First-principles data

Task: estimate the LDA result for Rb4H3I (Pm-3m).
Answer: electron effective mass m* 0.49 m₀

Task: estimate the HSE result for CuSnBiTe (R3m).
Answer: formation energy from the elements -0.10 eV per atom